DFT results

InIrMgZr [#216], biaxial ε∥ = +1.5%, (001) plane by GGA-PBEsol -> E_strain 2.454 meV/atom, mean biaxial stress (tension positive) 1.634 GPa
B2PAs [Pmc21], -1.2% biaxial strain in the (001) plane by r²SCAN -> E_strain 5.104 meV/atom, mean biaxial stress (tension positive) -5.533 GPa
GeIn₂Te [#122], biaxial ε∥ = +0.8%, (001) plane by GGA-PBEsol -> E_strain 0.711 meV/atom, mean biaxial stress (tension positive) 0.430 GPa
alarsite (AlAsO₄), biaxially strained by +1.5% in the (0001) plane, cell otherwise fixed by GGA-PBEsol -> E_strain 1.259 meV/atom, mean biaxial stress (tension positive) 0.948 GPa
MnPbPd₂ [#225], biaxial ε∥ = +1.2%, (001) plane by PET-OMat-S (machine-learned potential) -> E_strain 0.211 meV/atom, mean biaxial stress (tension positive) 0.152 GPa
Ga5AlN2P4 [P3m1], -1.6% biaxial strain in the (11-20) plane by GGA-PBEsol -> E_strain 5.585 meV/atom, mean biaxial stress (tension positive) -3.401 GPa
AsIn₄P₂Sb [#156], biaxial ε∥ = -1%, (0001) plane by LDA -> E_strain 2.188 meV/atom, mean biaxial stress (tension positive) -1.281 GPa
GeNaSb [#186], biaxial ε∥ = +2%, (0001) plane by HSEsol+SOC -> E_strain 5.840 meV/atom, mean biaxial stress (tension positive) 1.649 GPa
tetradymite-type Sb2SeTe2 [R-3m], +2.25% shear strain between [1-100] and [0001] by sX-LDA -> E_strain 1.088 meV/atom, tangential stress 0.517 GPa
GaTe [#166], +0.75% axial strain in the [11-20] direction by r²SCAN+D3(BJ) -> E_strain 0.370 meV/atom, applied uniaxial stress (σ > 0 for tension) 0.516 GPa
vacancy-ordered double perovskite Rb2SnCl6 [Fm-3m], -2% uniaxial strain along [001] by r²SCAN -> E_strain 0.539 meV/atom, applied uniaxial stress (σ > 0 for tension) -0.294 GPa
BaO₃Zr [#140], sheared by +4.5% between the [110] and [001] axes by r²SCAN+D3(BJ)-ATM -> E_strain 8.345 meV/atom, tangential stress 4.078 GPa